## Li4Pd2TlGe (P-4m2, #115)
r²SCAN results
electrons per atom (filled shells, Pd 4d): 9.4
band centre from the Fermi level (filled shells, Pd 4d): -3.10 eV
electrons per atom (filled shells, Tl 6s): 1.5
band centre from the Fermi level (filled shells, Tl 6s): -7.07 eV
electrons per atom (filled shells, Tl 6p): 2.6
band centre from the Fermi level (filled shells, Tl 6p): -2.09 eV

## SrLaZnRuO6 (Pc, #7)
r²SCAN results
electrons per atom (filled shells, Ru 4d): 5.5
band centre from the valence band top (filled shells, Ru 4d): -4.03 eV
electrons per atom (filled shells, O 2p): 5.0
band centre from the valence band top (filled shells, O 2p): -2.64 eV

## La3Pt8Ge3 (C2/m, #12)
r²SCAN results
electrons per atom (filled shells, Ge 4s): 1.4
band centre from the Fermi level (filled shells, Ge 4s): -9.42 eV
electrons per atom (filled shells, Ge 4p): 2.8
band centre from the Fermi level (filled shells, Ge 4p): -4.19 eV

## ZnV3O(PO4)3 (P21, #4)
r2SCAN+U results
electrons per atom (filled shells, Zn 3d): 10
band centre from the valence band top (filled shells, Zn 3d): -7.13 eV
electrons per atom (filled shells, V 3d): 3.1
band centre from the valence band top (filled shells, V 3d): -2.49 eV
electrons per atom (filled shells, P 3p): 1.0
band centre from the valence band top (filled shells, P 3p): -7.26 eV

## BaIr2BP (I4mm, #107)
r²SCAN results
electrons per atom (filled shells, P 3p): 3.8
band centre from the Fermi level (filled shells, P 3p): -4.98 eV

## Mn3Co4Ge6 (Cmm2, #35)
r²SCAN results
electrons per atom (filled shells, Mn 3d): 5.8
band centre from the Fermi level (filled shells, Mn 3d): -2.79 eV
electrons per atom (filled shells, Co 3d): 8.0
band centre from the Fermi level (filled shells, Co 3d): -2.05 eV
electrons per atom (filled shells, Ge 4s): 1.5
band centre from the Fermi level (filled shells, Ge 4s): -9.27 eV

## InAlAs2 (R3m, #160)
r2SCAN+rVV10 results
electrons per atom (filled shells, As 4p): 3.8
band centre from the valence band top (filled shells, As 4p): -2.76 eV

## Li3PaI7 (Cm, #8)
r2SCAN+rVV10 results
electrons per atom (filled shells, Pa 6d): 2.4
electrons per atom (filled shells, Pa 5f): 1.8
band centre from the valence band top (filled shells, Pa 5f): -0.88 eV
electrons per atom (filled shells, I 5p): 5.4
band centre from the valence band top (filled shells, I 5p): -2.52 eV

## CrMoSe2S2 (P-6m2)
r2SCAN+rVV10 results
electrons per atom (filled shells, Cr 3d): 5.0
band centre from the valence band top (filled shells, Cr 3d): -2.24 eV
electrons per atom (filled shells, Mo 4d): 5.1
band centre from the valence band top (filled shells, Mo 4d): -3.53 eV
electrons per atom (filled shells, Se 4p): 4.3
band centre from the valence band top (filled shells, Se 4p): -3.13 eV

## Sc2W4Ga3C3 (C2/c, #15)
r²SCAN results
electrons per atom (filled shells, Sc 3d): 1.9
band centre from the Fermi level (filled shells, Sc 3d): -2.74 eV
electrons per atom (filled shells, W 5d): 4.9
band centre from the Fermi level (filled shells, W 5d): -3.80 eV
electrons per atom (filled shells, Ga 4s): 1.1
band centre from the Fermi level (filled shells, Ga 4s): -7.30 eV

## TiNi4Zn (F-43m, #216)
r²SCAN results
electrons per atom (filled shells, Ti 3d): 3.0
band centre from the Fermi level (filled shells, Ti 3d): -2.43 eV
electrons per atom (filled shells, Ni 3d): 8.9
band centre from the Fermi level (filled shells, Ni 3d): -2.30 eV
electrons per atom (filled shells, Zn 3d): 10
band centre from the Fermi level (filled shells, Zn 3d): -7.50 eV

## LaPd2Cu3 (Cmmm)
r²SCAN results
electrons per atom (filled shells, Cu 3d): 9.7
band centre from the Fermi level (filled shells, Cu 3d): -3.02 eV